Simulation summary

## cubic Cu3MnTe4 (P-43m)
N12 results
remark: doubtful: it includes the strain energy of another functional's geometry
formation energy: -0.09 eV/atom

## triclinic Ba2Se3(001) surface (P-1), 6.5 Å thick layer
PET-OMAD-S (machine-learned potential) results
surface energy: 0.27 J/m2

## rhombohedral LuNaO2(10-10) surface (R-3m), 3.8 Å thick layer
r²SCAN results
surface energy: 1.47 J/m2

## monoclinic Si3Ge5 (Cm)
LDA results
remark: doubtful: it includes the strain energy of another functional's geometry
energy of mixing from Si and Ge in the P63/mmc structure: 16.66 meV/atom

## cubic CrSc2H6(111) surface (Fm-3m), 15.0 Å thick layer
HLE16 results
computed band gap: 0.55 eV

## monoclinic SrPSe3(110) surface (P21/c), 9.2 Å thick layer
vdW-DF3-opt1 results
remark: doubtful: it includes the strain energy of another functional's geometry
surface energy: 0.62 J/m2

## rhombohedral Fe3Te8 (R-3)
r²SCAN results
density of states within about 0.4 eV of the Fermi level: 0.416 states/eV per atom
spin polarisation near the Fermi level: -1.32 %
largest spin moment on one atom: 1.812 μB

## tetragonal Ir2LaMg4 (P42/mnm)
GGA-PBEsol results
bulk modulus: 79 GPa

## tetragonal BiNi2LaAs(100) surface (P4/nmm), 4.4 Å thick layer
r²SCAN results
remark: doubtful: the cells may differ in a second way, such as a distortion that only some of them made, so their differences needn't come from the stated change
surface energy: 0.73 J/m2

## tetragonal Ni3Pd3CoMn (P4mm)
AM05 results
density of states within about 0.4 eV of the Fermi level: 1.218 states/eV per atom
spin polarisation near the Fermi level: -50.76 %
largest spin moment on one atom: 3.496 μB

## tetragonal SnCu3 (I4/mmm), Ni at the Cu position (site 2 of 2), 1 in every 24 substituted
r²SCAN results
substitution energy: -0.45 eV

## Zr3Pt2PdZn3 (P31m), Hg substituting for Zn, 1 in 9
SevenNet-l3i5 (machine-learned potential) results
substitution energy: 0.40 eV

## AlPt2Co3, (110) film, approximately 8 Å in thickness, {110}-oriented in the parent tetragonal frame, titanium in place of the outermost aluminum
SOGGA results
work function: 4.76 eV

## Ag2SnSSe2 (Cm), Cd substituting for Ag, 1 in 12
GGA-PBEsol results
remark: doubtful
substitution energy: -0.55 eV

## MgSbSe2Br (C2/m), (110) surface, 11.3 Å film
r²SCAN results
ionization potential: 5.99 eV

## tetragonal Pt4MoW (P4/mmm)
EAM (force field) results
volume: 15.6 Å³/atom